When the formation of Si(OH)2(SiH3)(OP(O)(OH)2) and SiH4 from H3PO4 and Si(OH)2(SiH3)2 in water (undissociated solutes at 1 mol L⁻¹ in pure water, no explicit solvent molecules) is calculated with DLPNO-CCSD(T)/CBS//B3LYP-D4 plus ωB97M-V/SMD solvation (remark: checked against only a few measurements), the ΔG_rxn at 25 °C is -121.8 kJ mol⁻¹.
When interstitial H in amorphous Ga-Zn oxide (Ga:Zn = 1:2) (156-atom sample no. 7) is calculated with HSE06 + transition-state theory with r2SCAN prefactors (remark: a learned potential made the glass; the activation energy is too high, to judge by measurements), the Arrhenius activation energy of the defect diffusivity (q = +1, 100–400 °C) is 1.45 eV and the log10 of the Arrhenius prefactor of the diffusivity in cm²/s for charge +1 between 100 and 400 °C is -1.1.
When an O atom (bonded to 1 Ga and 2 Zn at 1.83 to 1.95 Å) in low-density a-InGaZnO4 model with ρ = 5.24 g·cm⁻³ (defect-free, melt-quenched sample 4) is calculated with r2SCAN with semicore states (remark: such values missed their lab check; a learned potential made the glass), the oxygen-17 quadrupolar coupling C_Q is 5.09 MHz.
When the manganese interstitial in Si (charge +1, spin 2, about C3v symmetry, nucleus: Si with 4 Si at 2.35 to 2.43 Å and 1 Mn at 2.40 Å, 2.4 Å from the atom with the most spin) is calculated with DD-PBE0 on HSE06 geometries (remark: the isotropic part lacks core polarization), the ²⁹Si isotropic hyperfine coupling constant is 12.6 MHz and the anisotropic ²⁹Si hyperfine constant b (A∥ = a + 2b) is 1.34 MHz.
We ran G0W0@r2SCAN on free-standing monolayer 1T-ZrS2 and found that its computed band gap energy is 2.77 eV.
When EtI adsorbed on bare Cu2O(111) (not dissociated, surface concentration 0.81E14 cm-2) is calculated with HSE06-D3//r2SCAN+rVV10 (remark: not checked against measurements), the adsorption energy E_ads (negative = exothermic) is -1.53 eV.
We ran PBEsol ΔSCF on r2SCAN+rVV10 geometries on a surface Ni atom (bonded to 4 Si, and to Cl of the adsorbate; 0.1 Å above the adsorbate-free surface's top heavy atom; one of 2 alike) beside reacted MoCl5 (split into Cl4Mo (on Ni and Si) and Cl (on Si)) on clean NiSi(010) (Pnma setting, b the shortest axis) (at a coverage of 0.89/nm²) (remark: its lab check passed, but had no case like this; the thin slab distorts; the surface is metastable, as it has a lower form; other products may be lower) and found that its Ni 2p3/2 binding energy shift relative to the substrate peak is -0.91 eV.
When SiCl2 on amorphous Al2O3 with 7.2 OH/nm² (coverage 0.90 per nm², reacted: SiOHCl2 (with OH from the surface, on Al)) is calculated with HSE06-D3//r2SCAN+rVV10 (remark: not checked against measurements; one small patch, and a learned potential made the glass; the surface is metastable, as it has a lower form; other products may be lower), the reactive adsorption energy relative to the gas-phase molecule (negative = exothermic) is -2.14 eV.
We ran HSE06 on polar orthorhombic Hf0.5Zr0.5O2 containing Si on 6.25% of cation sites and uncompensated V_O on 1.56% of O sites (zero pressure, one Hf15Zr15Si2O63 SQS) (remark: not checked against measurements; the polar phase is strongly distorted; uncertain, as one strain is very soft) and found that its bulk modulus (Voigt–Reuss–Hill average) is 150 GPa and its shear modulus G (VRH) is 51 GPa.
When the gas-phase dissociative ionization e⁻ + GeH2I → GeHI⁺ + H + 2 e⁻ is calculated with CCSD(T)//ωB97X-D3(BJ) (remark: not checked against measurements), the reaction threshold energy from thermochemistry at 0 K is 10.88 eV.
We ran r2SCAN ΔSCF on r2SCAN+rVV10 geometries on a Br atom (bonded to Hf, and to 3 Ru of the surface; one of 2 alike) of intact adsorbed HfBr4 on bare Ru(0001) (coverage 0.99 per nm²) (remark: not checked against measurements) and found that its Br 3d5/2 binding energy shift relative to Br bonded to Hf in gas-phase HfBr4 (work function of the adsorbate-free surface added) is -1.43 eV, its Br 3d5/2 initial-state shift vs. Hf-bound Br in HfBr4(g), adsorbate-free surface work function added is 1.34 eV and its Br 3d5/2 final-state shift (screening part only) vs. Hf-bonded Br in HfBr4(g), after adding the adsorbate-free surface work function is -2.77 eV.
We ran scalar-relativistic ωB97M-V on an isolated system of one neutral titanium atom and one neutral lutetium atom (lowest-energy state found, zero impact parameter, as a function of c.m. collision energy) (remark: not checked against measurements) and found that its closest-approach distance at 1000 eV is 0.611 Å and its closest-approach distance at 3000 eV is 0.4387 Å.